{"compound": "MgNbPd6", "space_group": "P4/mmm", "system": "neutral Pd vacancy (next to 4 Mg and 8 Pd), 32-atom cell", "method": "r2SCAN meta-GGA", "mean outward shift of the defect site's first shell of neighbours [Å]": -0.015, "largest shift of a host atom [Å]": 0.038}
{"compound": "O₅TaV", "space_group": "P4/nmm", "system": "Vac_{V}⁰, 28-atom cell", "method": "DFT (PBEsol)", "mean outward shift of the defect site's first shell of neighbours [Å]": -0.178, "largest shift of a host atom [Å]": 0.335}
{"compound": "MoPd₆Ti", "space_group": "Pmm2", "system": "V_{Pd}⁰ (site 4 of 4), 32-atom cell", "method": "r2SCAN meta-GGA", "mean outward shift of the defect site's first shell of neighbours [Å]": -0.045, "largest shift of a host atom [Å]": 0.076}
{"compound": "BiInN₂Sc₄", "space_group": "P-6m2", "system": "V_{Sc}⁰ (site 1 of 2), 32-atom cell", "method": "r2SCAN meta-GGA", "mean outward shift of the defect site's first shell of neighbours [Å]": 0.160, "largest shift of a host atom [Å]": 0.160}
{"compound": "SnSiGe2", "space_group": "C222", "system": "neutral Sn vacancy (site 2 of 2), 24-atom cell", "method": "r2SCAN meta-GGA", "mean outward shift of the defect site's first shell of neighbours [Å]": 0.045, "largest shift of a host atom [Å]": 0.136}
{"compound": "BaCaGaIr", "space_group": "R3m", "system": "Ga_{Ir}⁰, 28-atom cell", "method": "r2SCAN meta-GGA", "mean outward shift of the defect site's first shell of neighbours [Å]": 0.039, "largest shift of a host atom [Å]": 0.150}
{"compound": "ordered Mg₀.₄Zn₀.₆S₀.₈Se₀.₂", "space_group": "Cm", "system": "V_{S}⁰ (site 2 of 4), 30-atom cell", "method": "HSE06 hybrid DFT", "mean outward shift of the defect site's first shell of neighbours [Å]": -0.182, "largest shift of a host atom [Å]": 0.670}
{"compound": "Mo₃S₇SeTi", "space_group": "Pm", "system": "V_{Mo}⁰ (next to 4 S and 2 Se), 24-atom cell", "method": "r²SCAN+D3(BJ)", "mean outward shift of the defect site's first shell of neighbours [Å]": 0.044, "largest shift of a host atom [Å]": 0.442}
{"compound": "ordered In₀.₁₂₅Ga₀.₈₇₅P₀.₂₅As₀.₇₅", "space_group": "Cmm2", "system": "As_{Ga}⁰ (site 1 of 5), 32-atom cell", "method": "r2SCAN meta-GGA", "mean outward shift of the defect site's first shell of neighbours [Å]": 0.136, "largest shift of a host atom [Å]": 0.151}
{"compound": "Cu₄In₂MgTi", "space_group": "P4/mmm", "system": "V_{In}⁰ (site 1 of 2), 32-atom cell", "method": "r2SCAN meta-GGA", "mean outward shift of the defect site's first shell of neighbours [Å]": -0.344, "largest shift of a host atom [Å]": 0.344}
{"compound": "Al₂CoFe", "space_group": "P4/mmm", "system": "V_{Al}⁰, under +2.25% of biaxial strain in the (001) plane, 32-atom cell", "method": "DFT (PBEsol)", "mean outward shift of the defect site's first shell of neighbours [Å]": -0.047, "largest shift of a host atom [Å]": 0.223}
{"compound": "GaHf₂Zn₃", "space_group": "Pmm2", "system": "V_{Zn}⁰ (next to 1 Ga and 2 Zn), 36-atom cell", "method": "r2SCAN meta-GGA", "mean outward shift of the defect site's first shell of neighbours [Å]": -0.105, "largest shift of a host atom [Å]": 0.209}
{"compound": "La2NiAg", "space_group": "P21/m", "system": "neutral Ag vacancy, 32-atom cell", "method": "r2SCAN meta-GGA", "mean outward shift of the defect site's first shell of neighbours [Å]": -0.023, "largest shift of a host atom [Å]": 0.053}
{"compound": "NbS₆Se₂W₃", "space_group": "P3m1", "system": "V_{W}⁰ (site 3 of 3), 48-atom cell", "method": "r²SCAN+D3(BJ)", "mean outward shift of the defect site's first shell of neighbours [Å]": -0.001, "largest shift of a host atom [Å]": 0.144}
{"compound": "CoIn₅La", "space_group": "P4/mmm", "system": "La_{In}⁰ (12-fold site), 28-atom cell", "method": "r2SCAN meta-GGA", "mean outward shift of the defect site's first shell of neighbours [Å]": 0.026, "largest shift of a host atom [Å]": 0.085}
{"compound": "Mg2CrAl3S8", "space_group": "R-3m", "system": "neutral Mg-on-Al antisite, 28-atom cell", "method": "r2SCAN meta-GGA", "mean outward shift of the defect site's first shell of neighbours [Å]": 0.111, "largest shift of a host atom [Å]": 0.140}
{"compound": "MgSc2SnN4", "space_group": "Pmm2", "system": "neutral N vacancy (next to 2 Mg, 2 Sc and 1 Sn), 32-atom cell", "method": "r2SCAN meta-GGA", "mean outward shift of the defect site's first shell of neighbours [Å]": 0.087, "largest shift of a host atom [Å]": 0.175}
{"compound": "Cu₂GaMn", "space_group": "P4/mmm", "system": "Mn_{Cu}⁰, 32-atom cell", "method": "r2SCAN meta-GGA", "mean outward shift of the defect site's first shell of neighbours [Å]": 0.023, "largest shift of a host atom [Å]": 0.062}
{"compound": "InAl3P3Sb", "space_group": "R3m", "system": "neutral Al vacancy (next to 1 P and 3 Sb), 32-atom cell", "method": "r2SCAN meta-GGA", "mean outward shift of the defect site's first shell of neighbours [Å]": -0.177, "largest shift of a host atom [Å]": 0.268}
{"compound": "cadmium diphosphate", "space_group": "P-1", "system": "V_{O}⁰ (site 5 of 7), 44-atom cell", "method": "r2SCAN meta-GGA", "mean outward shift of the defect site's first shell of neighbours [Å]": -0.163, "largest shift of a host atom [Å]": 0.175}
{"compound": "LaMgPd", "space_group": "P-62m", "system": "Mg_{La}⁰, 27-atom cell", "method": "r2SCAN meta-GGA", "mean outward shift of the defect site's first shell of neighbours [Å]": -0.071, "largest shift of a host atom [Å]": 0.204}
{"compound": "lanthanum diiodide", "space_group": "Cm", "system": "V_{I}⁰ (site 1 of 2), 36-atom cell", "method": "r²SCAN+D3(BJ)", "mean outward shift of the defect site's first shell of neighbours [Å]": -0.139, "largest shift of a host atom [Å]": 0.170}
{"compound": "Ru3Te8", "space_group": "R-3", "system": "neutral Te vacancy (4-fold site), 33-atom cell", "method": "r2SCAN meta-GGA", "mean outward shift of the defect site's first shell of neighbours [Å]": 0.054, "largest shift of a host atom [Å]": 0.333}
{"compound": "FeLaMnSi₂", "space_group": "I-4m2", "system": "Si_{Mn}⁰, 25-atom cell", "method": "r2SCAN meta-GGA", "mean outward shift of the defect site's first shell of neighbours [Å]": 0.030, "largest shift of a host atom [Å]": 0.031}
{"compound": "Zr2Ru3PdSi3", "space_group": "Amm2", "system": "neutral Ru vacancy (site 2 of 2), 36-atom cell", "method": "r2SCAN meta-GGA", "mean outward shift of the defect site's first shell of neighbours [Å]": -0.013, "largest shift of a host atom [Å]": 0.090}
{"compound": "Zr2PdNiCu2Ga2", "space_group": "P-4m2", "system": "neutral Ni vacancy, 32-atom cell", "method": "r2SCAN meta-GGA", "mean outward shift of the defect site's first shell of neighbours [Å]": -0.048, "largest shift of a host atom [Å]": 0.127}
{"compound": "Ba2Au2Al6Si3", "space_group": "I4mm", "system": "neutral Al vacancy (4-fold site), 26-atom cell", "method": "r2SCAN meta-GGA", "mean outward shift of the defect site's first shell of neighbours [Å]": 0.074, "largest shift of a host atom [Å]": 0.094}
{"compound": "HfFe2B2", "space_group": "I4/mmm", "system": "neutral Fe vacancy, 40-atom cell", "method": "r2SCAN meta-GGA", "mean outward shift of the defect site's first shell of neighbours [Å]": -0.024, "largest shift of a host atom [Å]": 0.106}
{"compound": "CaMg₆O₈V", "space_group": "P4/mmm", "system": "Vac_{O}⁰ (next to 5 Mg and 1 V), 32-atom cell", "method": "r2SCAN meta-GGA", "mean outward shift of the defect site's first shell of neighbours [Å]": 0.005, "largest shift of a host atom [Å]": 0.103}
{"compound": "Mo₂V₃", "space_group": "R-3m", "system": "neutral antisite vanadium on the Mo sublattice, 35-atom cell", "method": "r2SCAN meta-GGA", "mean outward shift of the defect site's first shell of neighbours [Å]": -0.006, "largest shift of a host atom [Å]": 0.028}
{"compound": "Au₉Mg₂Mn", "space_group": "P4/mmm", "system": "V_{Mg}⁰, 24-atom cell", "method": "DFT (PBEsol)", "mean outward shift of the defect site's first shell of neighbours [Å]": -0.035, "largest shift of a host atom [Å]": 0.072}
{"compound": "PtS₃SeSn", "space_group": "C2/m", "system": "S_{Se}⁰, 48-atom cell", "method": "HSE06 hybrid DFT", "mean outward shift of the defect site's first shell of neighbours [Å]": -0.021, "largest shift of a host atom [Å]": 0.032}